DFT results

BaTiHO$_2$ (P4/mmm)
functional: r²SCAN
density: 5.61 g/cm³
energy above competing phases: 17 meV/atom
cohesive energy: 5.39 eV/atom
states at Fermi level: 0.18 per eV per atom